Within PBEsol, PbIrHfLi (#216) (remark: doubtful) is found to have a mean electronic relative permittivity of 18.77 and a long-wavelength refractive index (mean over directions) of 4.332.